When the Pb₂SSe (001) surface [I4₁/amd] (film thickness 9.0 Å) is calculated with HSEsol, the electron affinity is 3.61 eV.